Compound, System, Theory, Wiberg bond order (WBO) of the silicon–germanium bond to the leaving group, Partial charge on the central Si from IAO population analysis [e], IAO charge on the leaving Ge [e], Wiberg bond index of the forming Si–O bond
the first transition state in the aqueous oxidation of the Si-Ge bond of Si(OH)3-Ge(SiH3)3 (a cluster model of SiGe) by HO2⁻, "3 further explicit waters, etchant at 1 mol/L, multistep oxidation; at this point: Si-O forms", ωB97M-V/SMD//B3LYP-D4, 0.82, 1.60, -0.38, 0.17
the first transition state in the aqueous cleavage of the Si-Ge bond of Si(OH)3-GeH3 (a cluster model of SiGe) by water (helped by H3PO4), "3 further explicit waters, etchant at 1 mol/L, associative path; at this point: Si-O forms", ωB97M-V/SMD//B3LYP-D4, 0.90, 1.53, 0.17, 0.24